crystal & system & theory & remark & ⁶⁷Zn quadrupole coupling constant (C_Q) [MHz] \\
\hline
reduced-density amorphous InGaZnO$_{4}$ (ρ = 5.53 g cm⁻³) & Zn atom (bonded to 4 O and 1 H; to 4 O without the defect; 1.81 Å from the defect) at an O vacancy holding two H (charge 0; as two H on metals; the missing O was bonded to 3 In and 1 Ga; nearest metals Ga at 1.9 Å, In at 2.3 Å, In at 2.4 Å, In at 2.8 Å and In at 3.6 Å) & LAK on r2SCAN geometries & such values missed their lab check; a learned potential made the glass; includes a lasting rearrangement of the glass; the sign means little, as η is near 1 & 7.1 \\